Simulation summary

[rev-vdW-DF2] SiO2(101) (α-cristobalite, 4.9 single silanols/nm²), band of the antisymmetric C-H stretch of CH3 bonded to Si (6 modes per cell) at the reacting site before the step O-SiMe3* + Si2Cl6 → O-Si(SiCl3)Cl2* + SiMe3Cl (earlier: SiMe3(NMe2) binds at O-H and loses NMe2 as HNMe2; SiCl3 = trichlorosilyl), cell covering 1.6 square nanometres (remark: such values missed their lab check in r2SCAN+rVV10): harmonic wavenumber (intensity-weighted mean) = 3010 cm-1
[r²SCAN] AlAs:Cd (F-43m, N_Cd = 3.4×10²⁰ cm⁻³, 1.56% of Al sites), neutral dopants in a periodic supercell, undoped r2SCAN lattice parameters, without SOC (remark: not checked against measurements; its carriers are neither clearly free nor bound; the valence band edge is ill-defined): shift on doping of the lowest level into which the valence band edge splits = -0.202 eV, spectral weight of the lowest level into which the valence band edge splits = 26 %, shift on doping of the second-lowest level into which the valence band edge splits = 0.114 eV, spectral weight of the second-lowest level into which the valence band edge splits = 72 %
[r2SCAN with semicore states] amorphous In-Ga oxide (In:Ga = 3:1), Ga atom (bonded to 4 O at 1.82 to 1.95 Å), defect-free, quenched sample 7 (remark: such values missed their lab check; a learned potential made the glass): quadrupole coupling C_Q of ⁷¹Ga = 25.6 MHz
[ωB97X-D3(BJ)] reactant complex (RC) for the ligand-exchange reaction PtHCl(CO)2 + BH3 → PtH2(CO)2 + BH2Cl in the gas phase, 2S+1 = 1: Pt-Cl distance (bond that the reaction breaks) = 2.38 Å, Pt-Cl Mayer bond order (bond that the reaction breaks) = 0.51, B-H distance (bond that the reaction breaks) = 1.21 Å, B-H Mayer bond order (bond that the reaction breaks) = 0.96, Pt-H distance (bond that the reaction forms) = 3.48 Å, Pt-H Mayer bond order (bond that the reaction forms) = 0.00
[HSE] MgZn7Se8 [F-43m], Er on Mg's site, an ordered alloy, with the pure elements as reservoirs (remark: the guest's 4f shell is frozen; not checked against measurements): formation energy with Fermi level in mid gap = -0.75 eV, most stable charge with Fermi level in mid gap = 1 e, formation energy with Fermi level at valence band top (charge +1) = -2.00 eV
[GGA-PBEsol] tetragonal (P42/nmc) ZrO2 with Ca on 6.25% of the cation sites and Ta on 12.5% of the cation sites, stress-free, one quasi-random Zr26Ta4Ca2O64 cell (remark: the same calculation in r2SCAN+rVV10 missed its lab check; the cell is held, and may deform if free; linear only in small fields; functionals disagree widely): mean static permittivity (at fixed strain) = 63.0, lowest principal static permittivity (at fixed strain) = 22.9, middle principal static permittivity (at fixed strain) = 68.9, highest principal static permittivity (at fixed strain) = 97.1
[LDA] α-In2Se3-type monolayer of Al2SeTe2 (Te-Al-Se-Al-Te from the bottom), uniform polarization switching, lattice not relaxed along the path (remark: not checked against measurements; the gap closes away from the polar form, so it's sensitive to the k-mesh): switching barrier = 164.23 meV per 5-atom cell
[r2SCAN ΔSCF] amorphous Ga-Zn oxide (Ga:Zn = 1:2), hydroxyl's O at interstitial H (charge -1; with two electrons trapped on metals) (remark: a learned potential made the glass; without the cell's charged background, about 0.2 eV higher per unit of positive charge; some sites may ionize in a larger cell; some sites aren't minima in HSE06; most sites include a lasting rearrangement of the glass; most sites are probably less stable than at charge +1): core-level O 1s binding-energy shift (relative to its element's mean in the defect-free film, mean over the 6 sites where it's bonded to 2 Zn) = 0.46 eV, core-level O 1s binding-energy shift (relative to its element's mean in the defect-free film, mean over the 8 sites where it's bonded to 3 Zn) = 0.96 eV